Simulation summary

| Compound | Space group | Case | Theory | Remark | γ_surf [J m-2] |
|---|---|---|---|---|---|
| Ag6 Al5(112) surface | Cm | - | r²SCAN | - | 0.71 |
| As2 F2 Ga1 Li1 Sr2(113) surface | P-4m2 | - | r²SCAN | may be polar | 0.79 |
| Cu2 Ga1 Ge1 La1(104) surface | P4/nmm | - | r²SCAN | - | 1.31 |
| As1 Sc3 Te3(310) surface | I4132 | - | r²SCAN+rVV10 | - | 0.65 |
| O6 Ru1 Sr2 Ti1(100) surface | P4/mmm | - | r²SCAN | - | 1.25 |
| Ag4 Hg3 Se9 Sn2(01-1) surface | P1 | - | r²SCAN+rVV10 | - | 0.37 |
| O9 Y1 Zr4(10-1) surface | P1 | - | r²SCAN | may be polar | 0.86 |
| Mn7F16 | R-3 | (11-23) surface | r²SCAN+U | - | 0.40 |
| Co7 Fe9(211) surface | Pm-3m | - | r²SCAN | - | 2.94 |
| B1 Be2 F1 O3(0001) surface | R-3c | - | r²SCAN | - | 0.70 |
| YNi5 | P6/mmm | (21-30) surface | r²SCAN | - | 2.20 |
| O4 Pd1 Sb1(010) surface | Cmmm | - | r²SCAN+rVV10 | - | 0.62 |
| ScTcGa | Imma | (121) surface | r²SCAN | - | 1.76 |
| SrCa3Pt | Cmmm | (130) surface | r²SCAN | - | 0.50 |
| Br2 F1 O1 P1(120) surface | Pnma | - | r²SCAN+rVV10 | - | 0.13 |
| ErMg3Ni8 | R3m | (10-11) surface, no spin | r²SCAN | - | 1.84 |
| chalcopyrite BeGeP2(112) surface | - | - | r²SCAN | may be polar | 1.33 |
| As2 Fe1 Sc6(0001) surface | P-62m | NM calculation | PBEsol | - | 1.44 |
| Cd1 Cu2 Ge1 Se2 Te2(011) surface | Fmm2 | - | r²SCAN | - | 0.39 |
| Au3 Bi4 Sm3(310) surface | I-43d | - | r²SCAN | may be polar | 0.84 |
| As1 Ge1 P1 Zn1(001) surface | I212121 | - | r²SCAN | may be polar | 1.00 |
| chalcopyrite LiAlTe2(211) surface | - | - | r²SCAN+rVV10 | - | 0.58 |
| As1 Cu1 S1(001) surface | Pbcn | - | r²SCAN | - | 0.43 |
| Ba2 O6 Sr1 Te1(10-14) surface | R-3 | - | r²SCAN | - | 1.12 |
| As3 P1 Sn2 Zn2(010) surface | C2 | - | r²SCAN+rVV10 | - | 0.95 |
| Pb1 S1(010) surface | Cmcm | - | r²SCAN+rVV10 | - | 0.25 |
| Sr3Cu2Sc2O5S2 | I4/mmm | (101) surface | r²SCAN | - | 0.90 |
| As1 P1 Zn1(121) surface | I212121 | - | r²SCAN | may be polar | 0.64 |
| Au3 Na1 O4(221) surface | Pm-3n | - | r²SCAN | - | 0.71 |
| Bi7 O18 Ta3(10-1) surface | P1 | - | r²SCAN | - | 0.66 |
| Zr3TaSi2 | Fmm2 | (101) surface | r²SCAN | - | 2.29 |
| Cd1 Mn1 Te3 Zn1(110) surface | Imm2 | - | r²SCAN+rVV10 | - | 0.47 |